{"formula": "P substituting for Mo at the metastable form of the coincidence interface of tetragonal MoSi2(110) with O-terminated α-quartz SiO2(0001)", "case": "one solute atom per 1.59 nm², matched at 9:7 surface cells, rotated by 19°, SiO2 strained by 4.4% and 4%", "xc": "r2SCAN meta-GGA", "remark": "not checked against measurements; an idealized interface, with no sites tried inside the SiO2; the partner has distorted; the clean interface may be only metastable; the host has moments that may be an artifact", "energy change on moving the solute from a substitutional site in bulk MoSi2 to the most stable segregation site [eV]": -7.07}
{"formula": "Ti substituting for Si at the coincidence interface of tetragonal MoSi2(110) with β-Si3N4(0001)", "case": "substituting on the most compressed Si site, one solute atom per 0.53 nm², matched at 3:1 surface cells, rotated by 29.9°, Si3N4 strained by 3.1% and 2.8%", "xc": "r2SCAN meta-GGA", "remark": "not checked against measurements; an idealized interface, with no sites tried inside the Si3N4", "energy of the segregated solute minus that of the solute on a substitutional site in bulk MoSi2 [eV]": -1.65}
{"formula": "Ni substituting for Mo at the coincidence interface of tetragonal MoSi2(110) with Ti-terminated TiN(111)", "case": "one solute atom per 0.71 nm², matched at 4:9 surface cells, rotated by 0.1°, TiN strained by 0.9% and 0.6%", "xc": "r2SCAN meta-GGA", "remark": "not checked against measurements; an idealized interface, with no sites tried inside the TiN", "energy change on moving the solute from a substitutional site in bulk MoSi2 to the most stable segregation site [eV]": -2.30}
{"formula": "Cu substituting for Mo at the (112)[1-10] symmetric tilt grain boundary in C11b MoSi2", "case": "substituting on the most open Mo site, one solute atom per 0.82 nm²", "xc": "r2SCAN meta-GGA", "remark": "not checked against measurements", "energy of the segregated solute minus that of the solute on a substitutional site in bulk MoSi2 [eV]": -0.25}